DFT results

1. amorphous Ga-Zn oxide (Ga:Zn = 1:2), 24 Ga atoms, defect-free, quenched sample 4: r2SCAN (remark: not checked against measurements; a learned potential made the glass) initial-state Ga 1s core-electron binding energy (CEBE) relative to the mean of all Ga atoms, averaged across the 19 with bonds to 4 O 0.01 eV, initial-state Ga 1s core-electron binding energy (CEBE) relative to the mean of all Ga atoms, averaged across the 5 with bonds to 5 O -0.05 eV